We ran PBEsol on S substituting for P (S(P)) in hexagonal Cu₃P (1 in 6) and found that its near-Fermi-level density of states (DOS, window half-width ≈ 0.4 eV) is 0.197 states/eV per atom.

We ran PBEsol on vanadium substituting for Ti (site 3 of 4) in rhombohedral Ti₄Zr₃HfN₈ (R3m, #160) (25% V) and found that its near-Fermi-level density of states (DOS, window half-width ≈ 0.4 eV) is 0.441 states/eV per atom.

We ran HISS on a neutral Ta monovacancy (V(Ta)) in trigonal Ta₂Ba₃NaO₉ (P3̄m1, #164) (45-atom cell) and found that its near-Fermi-level density of states (DOS, window half-width ≈ 0.4 eV) is 0.429 states/eV per atom.

We ran HSE06 on a Fe substitutional (Fe(Ag)) in 2H-Ag (1 in 36) and found that its near-Fermi-level density of states (DOS, window half-width ≈ 0.4 eV) is 0.238 states/eV per atom, its spin polarization ratio near the Fermi energy is -5.33 % and its largest on-site spin moment is 3.728 μ_B.